HF₂⁻-induced splitting of the B–O bond in the borosilicate glass model B(OH)₂-OSi(OH)₃ under aqueous conditions, no further explicit waters, etchant at 1 mol/L, associative path by LC-ωPBE-D3(BJ)/SMD//B3LYP-D4 (remark: this method missed its lab check; with so few waters the barrier may be far off) => Gibbs energy of activation at 25 °C taken as the largest increase from the reactants or any preceding minimum 59.5 kJ mol⁻¹, base-10 logarithm of the per-bond Eyring rate in s⁻¹ at 25 °C and an etchant concentration of 1 mol L⁻¹ 2.4